Computed values

formula & symmetry & case & functional & result & experiment \\
\hline
monoclinic Lu₂O₇Si₂(111) surface & C2/m & - & DFT-r2SCAN & specific surface energy 1.4 J m⁻² & - \\
rhombohedral As₂MoTe₂(0001) surface & R-3m & - & r²SCAN+rVV10 & E_vac − E_VBM 5.1 eV & - \\
PtO2 & Pnma & - & DFT-r2SCAN & density 10.81 g cm⁻³; atomization energy per atom 4.36 eV/atom & PtO2 (P-3m1): density = 10.2 g/cm³ \\
LiC6 & R-3m & - & DFT-r2SCAN & ΔHf 0.0 eV/atom & - \\
cubic CdIn₂S₄ & - & - & DFT-r2SCAN & ΔHf -0.8 eV/atom & - \\
triclinic Zn(OH)₂·H₂O & P1 & - & DFT-r2SCAN & r2SCAN electronic dielectric constant 2.39 & - \\
monoclinic BLiO₂ & C2/m & gap: HSE06, wavelength: 589, thickness: 500 & r²SCAN with independent particles and HSE06's gap, at 589 nm & n at 589 nm (for ħω < direct Eg) 1.62; optical birefringence at λ = 589 nm (provided ħω is below the direct bandgap) 0.251 & - \\
Tl3PbZrTe4I & P41 & temperature: 300 & r²SCAN+rVV10 & largest eigenvalue of κ_lat (r2SCAN, phonon BTE, T = 300 K) 0.45 W m-1 K-1; isotopically pure average lattice thermal conductivity at room temperature (r2SCAN, BTE) 0.41 W m-1 K-1; τ_4ph⁻¹/τ_tot⁻¹ for heat-carrying modes (r2SCAN-BTE, T = 300 K) 15.9 %; mean free path above which phonons carry half of the heat at room temperature (Boltzmann transport, r²SCAN) 11.7 nm; lattice thermal conductivity along the a axis at room temperature from the Boltzmann transport equation with r2SCAN 0.38 W m-1 K-1; b-axis lattice thermal conductivity at room temperature from the Boltzmann transport equation with r2SCAN 0.38 W m-1 K-1 & - \\
FTl-II & - & - & DFT-HSE06 & valence band complexity factor Nv*K* from HSE06 14.5; smallest eigenvalue of the HSE06 hole effective mass tensor 1.42 mₑ; HSE06 hole effective mass along the heaviest direction 4.46 mₑ; smallest HSE06-calculated vertical energy distance from the hole band to the next band near the VB edge 0.00 eV; assured hole complexity factor calculated with the HSE06 hybrid functional 14.5; assured hole DOS mass mdh calculated with the HSE06 hybrid functional 11.77 mₑ & - \\
MgInAlO4 & P2/m & - & DFT-HSE06 & calculated minimum direct band gap 4.45 eV & - \\
cubic Gd₂O₇Po₂ & Fd-3m & - & DFT-r2SCAN & shear modulus 70 GPa; Young's modulus E 182 GPa & - \\
hexagonal Al₆Co₂Ga₃Sr & P6/mmm & - & DFT-r2SCAN & density 4.61 g cm⁻³; E_compound − E_competing phases 68 meV atom⁻¹; atomization energy per atom 3.80 eV/atom; Fermi-level density of states 0.14 per eV per atom & - \\